First-principles data

compound  case  method  remark  result
hydroxylated rutile SnO₂(110), with 4.7 terminal OH and 4.7 bridging OH per nm²  reaction O-[C3H9Si]* + HfCl4 → O-HfCl3* + [C3H9Si]Cl at a full inhibitor layer of (dimethylamino)trimethylsilane (bound by SiMe3(NMe2) + H* → SiC3H9* + C2H7N; 2.3 per nm²), less one molecule per cell,, cell footprint 1.29 nm², gas pressure set to 10 Pa  transition-state theory on rev-vdW-DF2//r2SCAN+rVV10  not checked against measurements; from a constrained structure, not a true saddle; sensitive to the slab's thickness; with estimated vibrations  log10 of the net rate per site in s⁻¹ at 150 °C, ignoring competing reactions -17.2; log10 of the net rate per site in s⁻¹ at 250 °C, ignoring competing reactions -11.9; log10 of the net rate per site in s⁻¹ at 350 °C, ignoring competing reactions -10.0
W(110) with a (2×1) array of threefold-coordinated O adatoms at a coverage of 0.5 ML  reaction [C2H6N]* + Ru(EtCp)2 → EtCp* + [C2H6N]Ru(EtCp) (Ru(EtCp)2 = bis(ethylcyclopentadienyl)ruthenium) at a full inhibitor layer of (dimethylamino)trimethylsilane (bound by SiMe3(NMe2) → SiC3H9* + C2H6N*; 1.2 per nm²), cell footprint 1.70 nm², gas pressure set to 10 Pa  transition-state theory on rev-vdW-DF2//r2SCAN+rVV10  not checked against measurements; an inhibitor lifts off the surface, over an unknown barrier; from a constrained structure, not a true saddle; the final products' energy is unknown; with estimated vibrations  log10 of the net rate per site in s⁻¹ at 150 °C, ignoring competing reactions -35.4; log10 of the net rate per site in s⁻¹ at 250 °C, ignoring competing reactions -28.9; log10 of the net rate per site in s⁻¹ at 350 °C, ignoring competing reactions -24.3
clean Cu(111)  reaction Ru(chd)(CO)3 → Ru(CO)3* + chd* (Ru(chd)(CO)3 = tricarbonyl(1,3-cyclohexadiene)ruthenium) at a full inhibitor layer of acetylacetone (enol) (bound by Hacac → C5H7O2* + ½ H2; 2.7 per nm²), cell footprint 1.48 nm², gas pressure set to 10 Pa  transition-state theory on r2SCAN+rVV10  not checked against measurements; a by-product's leaving isn't counted; from a constrained structure, not a true saddle; the inhibitors move aside, over an unknown barrier; the product can fall back, so it assumes a further step that takes 1 s; with estimated vibrations  log10 of the net rate per site in s⁻¹ at 150 °C, ignoring competing reactions -4.8; log10 of the net rate per site in s⁻¹ at 250 °C, ignoring competing reactions -6.3; log10 of the net rate per site in s⁻¹ at 350 °C, ignoring competing reactions -7.3
bare C54-TiSi2(001)  reaction Hf(NMe2)4 → C8H23HfN4* + H* (by C-H scission; Hf(NMe2)4 = tetrakis(dimethylamido)hafnium) at a full inhibitor layer of butylphosphonic acid (bound by BuPO3H2 → PC4H10O3* + H*; 3.8 per nm²), 1.57 nm² cell, gas at 10 Pa  transition-state theory on r2SCAN+rVV10  not checked against measurements; an unconfirmed saddle; assumes that the H is carried off; the slab has a lower form; with estimated vibrations  log10 of the net rate per site in s⁻¹ at 150 °C, ignoring competing reactions -13.6; log10 of the net rate per site in s⁻¹ at 250 °C, ignoring competing reactions -12.4; log10 of the net rate per site in s⁻¹ at 350 °C, ignoring competing reactions -11.5
bare W₂N(001) (tetragonal, β-Mo₂N-type)  reaction Ru(EtCp)2 → C14H17Ru* + H* (by C-H scission, on the surface's metal atoms; Ru(EtCp)2 = bis(ethylcyclopentadienyl)ruthenium), cell footprint 1.46 nm², gas pressure set to 10 Pa  transition-state theory on r2SCAN+rVV10  this method missed its lab check on sticking probabilities; crowded by its periodic images; its electronic state is in doubt; the adsorbed molecule has a nearly broken bond; the slab has a lower form  log10 of the net rate per site in s⁻¹ at 150 °C, ignoring competing reactions 4.2; log10 of the net rate per site in s⁻¹ at 250 °C, ignoring competing reactions 4.1; log10 of the net rate per site in s⁻¹ at 350 °C, ignoring competing reactions 4.1; log10 of the net rate per site in s⁻¹ at 450 °C, ignoring competing reactions 4.1
bare TiN(100)  reaction [C2H5S]* + MoCl5 → Cl* + [C2H5S]MoCl4* at a full inhibitor layer of diethyl sulfide (bound by Et2S → C2H5S* + C2H5*; 2.2 per nm²), 1.78 nm² cell, gas at 10 Pa  transition-state theory on r2SCAN+rVV10  not checked against measurements; from a constrained structure, not a true saddle; in the adsorbed product the ligand only bridges to the surface; no saddle was found; other bonds change too; the product can fall back, so it assumes a further step that takes 1 s; the separated products may be too high; with estimated vibrations  log10 of the net rate per site in s⁻¹ at 250 °C, ignoring competing reactions -1.7; log10 of the net rate per site in s⁻¹ at 400 °C, ignoring competing reactions -1.3; log10 of the net rate per site in s⁻¹ at 550 °C, ignoring competing reactions -1.1
hydroxyl-covered wurtzite ZnO(0001) (bridging OH coverage 5.6 nm⁻²)  reaction O-H* + Ru(EtCp)2 → O-Ru(EtCp)* + EtCpH (Ru(EtCp)2 = bis(ethylcyclopentadienyl)ruthenium) at a full inhibitor layer of (dimethylamino)trimethylsilane (bound by SiMe3(NMe2) + H* → SiC3H9* + C2H7N; 2.8 per nm²), less one molecule per cell,, cell footprint 1.44 nm², gas pressure set to 10 Pa  transition-state theory on HSE06-D3(BJ)//r2SCAN+rVV10  not checked against measurements; an unconfirmed saddle; the polar slab has an unscreened field; the separated products may be too high; with estimated vibrations  log10 of the net rate per site in s⁻¹ at 150 °C, ignoring competing reactions -20.5; log10 of the net rate per site in s⁻¹ at 250 °C, ignoring competing reactions -16.9; log10 of the net rate per site in s⁻¹ at 350 °C, ignoring competing reactions -14.4
amorphous WO3 with 4.1 OH per nm² (a model of tungsten's native oxide), carrying the product of MoF6 → MoF5* + F*  reaction MoF5* + H2 → MoHF4* + HF, cell footprint 1.46 nm², gas pressure set to 10 Pa  transition-state theory on optB88-vdW//r2SCAN+rVV10  not checked against measurements; a higher saddle may lie on the way; an unconfirmed saddle; one patch of a glass that a learned potential made; the precursor's own reaction is doubtful  log10 of the net rate per site in s⁻¹ at 150 °C, ignoring competing reactions -17.5; log10 of the net rate per site in s⁻¹ at 250 °C, ignoring competing reactions -13.7; log10 of the net rate per site in s⁻¹ at 350 °C, ignoring competing reactions -11.1; log10 of the net rate per site in s⁻¹ at 450 °C, ignoring competing reactions -9.3